DFT results

| formula | space group | functional | result | experimental value |
|---|---|---|---|---|
| InTlO₃ | R3̄, rhombohedral | DFT-HSE06 | calculated least direct gap 1.23 eV; calculated band gap with spin-orbit coupling 1.21 eV; calculated least direct gap with spin-orbit coupling 1.21 eV | - |
| P₄ON₆ | Pnnm, orthorhombic | GW (G₀W₀@r2SCAN) | calculated least direct gap 7.46 eV; quasiparticle weight at valence top 0.80; quasiparticle weight at conduction bottom 0.83 | - |
| Mg2SiO4 | P-3m1 | DFT-HSE06 | calculated least direct gap 6.67 eV; calculated band gap with spin-orbit coupling 6.67 eV | Mg2SiO4 (forsterite, Pnma): band gap 8.7 eV (300 K, normal-incidence specular reflectance), band gap 7.8 eV |
| AlHI | P1̄, triclinic | r2SCAN+rVV10 | calculated least direct gap 2.85 eV; calculated band gap with spin-orbit coupling 2.48 eV | - |